Q: What does HSE06 on r²SCAN geometries give for a Ga atom (neighbours O at 1.81, 1.82, 1.85 and 1.91 Å; nearest metal Ga at 3.17 Å; 2.41 Å from the defect) at interstitial H (charge +1; as a hydroxyl; nearest metals Ga at 2.3 Å, Ga at 2.4 Å, Ga at 2.5 Å, In at 3.1 Å and In at 3.2 Å) in amorphous In-Ga oxide (In:Ga = 1:5) (remark: such values missed their lab check; a learned potential made the glass)?
A: The quadrupole interaction constant C_Q of the ⁷¹Ga nucleus is 15.6 MHz and the EFG asymmetry parameter η is 0.24.

Q: What does HSE06 on r²SCAN geometries give for a Ga atom (neighbours O at 1.89, 1.92, 1.96, 2.03 and 2.06 Å; nearest metal In at 3.09 Å; 2.54 Å from the defect) at interstitial H (charge +1; as a hydroxyl; nearest metals Ga at 2.5 Å, Ga at 2.7 Å, In at 2.7 Å, In at 2.7 Å and Ga at 2.8 Å) in a-InGaO (In:Ga = 1:1) (remark: such values missed their lab check; a learned potential made the glass)?
A: The quadrupole interaction constant C_Q of the ⁷¹Ga nucleus is -9.0 MHz and the EFG asymmetry parameter η is 0.49.

Task: estimate the r²SCAN+rVV10 result for one He atom in amorphous SiO2 (densified) (at the top of the barrier for crossing a ring of 8 Si and 8 O at one periodic cell's bottleneck, centred 1.93 Å from the nearest atom of the undisturbed structure, closest gas–glass contact He–O 2.23 Å) (remark: the glass is a bond-switching model).
Answer: Bader charge on He -0.02 e, maximum displacement magnitude among the glass matrix atoms 0.37 Å and ΔE_strain of the amorphous host 0.17 eV

Q: What does HSE06 at r²SCAN's lattice give for substitutional phosphorus on the silicon site next to a carbon interstitial in 4H-carborundum (4H polytype, charge +1, Cs symmetry, local vibrational mode: the 2nd highest of 4, mainly a stretch of C-P) (remark: the ground state's spin is unsure)?
A: The harmonic vibrational frequency is 1043 1/cm.